First-principles data

| compound | symmetry | theory | remark | energy of mixing ΔE_mix (reference states: BaZrO3 and SrZrO3, both in space group P63/mmc) [meV atom⁻¹] |
|---|---|---|---|---|
| barium strontium zirconium oxide BaSr5Zr6O18 | P-6m2 | N12-SX | doubtful: it includes the strain energy of another functional's geometry | 0.739 |